At the r2SCAN level, Zn3MgS3Se (11-20) (P3m1, trigonal) (slab thickness = 9.7 Å) shows a surface energy of 0.5 J/m².

At the HSE06 level, a neutral Al-on-Y antisite in Y3RhAl3Sn2 (P31m) (27-atom cell, from the pure elements) (remark: doubtful: it includes the strain energy of another functional's geometry) shows a formation energy of 2.5 eV.

At the rVV10 level, CuAu-type IrNb (101) (slab thickness = 4.6 Å) (remark: doubtful: the cells may differ in a second way, such as a distortion that only some of them made, so their differences needn't come from the stated change) shows a work function of 4.6 eV.

According to rev-vdW-DF2, Zn5Ir6Ge (Cmmm, orthorhombic) has a density of states within about 0.4 eV of the Fermi level of 0.498 states/eV per atom.

At the HSE06+D3(BJ) level, P substituting for Se (site 2 of 4) in Ga3InSe4 (Pmm2, orthorhombic) (substitution level 1/16) (remark: doubtful: it includes the strain energy of another functional's geometry) shows a substitution energy of 2.0 eV.

According to r2SCAN, BiMnCuSe3 (010) (P2_1/m, monoclinic) (slab thickness = 5.9 Å) (remark: not the ground state) has a largest spin moment on one atom of 4.037 μB.

At the PBEsol level, Ge substituting for As in Cu3Fr3As2 (R-3m, rhombohedral) (substitution level 1/8) shows a substitution energy of 1.4 eV.

According to AM05, a neutral Sc vacancy (site 2 of 2) in Al2InSc2N5 (Imm2, orthorhombic) (50-atom simulation cell) has a computed widest gap near the Fermi level of 1.617 eV and a computed gap between filled and empty levels of 0.000 eV.

At the r2SCAN level, UPdSn (P63/mmc) shows a density of states within about 0.2 eV of the Fermi level of 0.684 states/eV per atom, a spin polarisation near the Fermi level of 40.39 % and a largest spin moment on one atom of 2.500 μB. Experimentally, UPdSn (GaGeLi type, P63mc) has an ordered moment of 2 μB (for U, approximate value).

At the PBEsol+D3(BJ) level, LiO2 (Pa-3, cubic) shows a density of states within about 0.4 eV of the Fermi level of 1.192 states/eV per atom.

According to PBEsol, PbBa2F6 (Immm, orthorhombic) has a bulk modulus of 67 GPa.

According to r2SCAN, In3CuAg4 (11-20) (P3m1, trigonal) (slab thickness = 7.7 Å) has a work function of 4.1 eV.

At the AM05 level, CrTiP8 (C2, monoclinic) (remark: doubtful: it includes the strain energy of another functional's geometry) shows a formation energy of -0.4 eV per atom.

At the r2SCAN level, Pd8Al7Ir (P1) (close pair) shows a shortest distance between the two Ir atoms of 2.748 Å.

At the PBEsol level, the (100) surface of Cd2Zn3S4Se (Imm2) (7.9 Å film) shows an ionization potential of 5.9 eV.

According to HSE06, Na2KP (100) (Pmmn, orthorhombic) (slab thickness = 19.6 Å) has an electron affinity of 2.8 eV.

At the PBEsol level, Sc4C2SSe (Amm2) shows a density of states within about 0.4 eV of the Fermi level of 0.120 states/eV per atom.

According to PBEsol, YLaO3 (10-11) (P6/mmm, hexagonal) (slab thickness = 4.0 Å) has a computed band gap of 2.7 eV.

At the PET-OMAD-S (machine-learned potential) level, AlW2Ge3 (Amm2, orthorhombic) shows a bulk modulus of 179 GPa.

At the HSE06 level, Al3InPAs3 (11-20) (R3m, rhombohedral) (slab thickness = 4.1 Å) shows an ionization potential of 6.1 eV.

At the HSE06 level, a (101) slab of Ga2ZrSc2 (around 12 Å in thickness, indices relative to the ordered structure's axes, outermost Ga exchanged for Al) shows a work function of 3.5 eV.

At the N12 level, Si substituting for C (next to 3 Ta and 3 Ti) in Al2Ta5TiC4 (P-3m1, trigonal) (doped with 25% silicon) shows a density of states within about 0.4 eV of the Fermi level of 0.377 states/eV per atom.

At the r2SCAN level, C substituting for N (next to 3 Sc and 3 Zr) in Zr5Sc3N8 (R-3m, rhombohedral) (substitution level 1/16) shows a lattice constant a of 6.448 Å, a lattice constant c of 15.82 Å, a mean distance from the doped site to its 6 nearest neighbours of 2.276 Å and a change in volume per atom of 0.609 %.

According to WC, TaCu2LiSe2S2 (P2, monoclinic) has an energy of mixing from LiCu2TaSe4 and LiCu2TaS4 in the P-42m structure of -4.020 meV/atom.

According to HSE06+D3(BJ), a neutral Te-on-Se antisite defect (site 4 of 6) in Hf4SSe6Te (Cm, monoclinic) (36-atom supercell, elemental reference states) (remark: doubtful: it includes the strain energy of another functional's geometry) has a formation energy of 0.8 eV.

At the r2SCAN+SOC level, P substituting for Te in AlZr6Te2 (P31m, trigonal) (substitution level 1/6) shows a density of states within about 0.4 eV of the Fermi level of 0.643 states/eV per atom.

At the HSE06 level, ZrHf2C2N (11-20) (P3m1, trigonal) (slab thickness = 9.8 Å) shows a density of states within about 0.2 eV of the Fermi level of 0.224 states/eV per atom.

At the r2SCAN level, Rb3As2 (C2/c) shows a lattice constant a of 9.077 Å, a lattice constant b of 9.283 Å and a lattice constant c of 9.118 Å.

At the r2SCAN+rVV10 level, a neutral B vacancy in Co4B6O13 (I-43m) (46-atom cell, from the pure elements) (remark: not the ground state) shows a formation energy of 8.6 eV.

At the r2SCAN level, WTiO3 (100) (C2/m, monoclinic) (slab thickness = 20.8 Å) shows a mean distance to the nearest neighbour of 1.982 Å, a distance between the film's outermost nuclei of 20.87 Å and a shortest distance between two atoms of 1.788 Å.

According to r2SCAN, AlPt2ScCa (100) (I-4m2, tetragonal) (slab thickness = 6.2 Å) has a mean distance to the nearest neighbour of 2.631 Å, a distance between the film's outermost nuclei of 4.316 Å and a shortest distance between two atoms of 2.477 Å.

At the PBEsol level, Cu3Ni2Pt (11-20) (P3m1, trigonal) (slab thickness = 6.5 Å) shows a density of states within about 0.2 eV of the Fermi level of 1.054 states/eV per atom, a spin polarisation near the Fermi level of -44.90 % and a largest spin moment on one atom of 0.687 μB.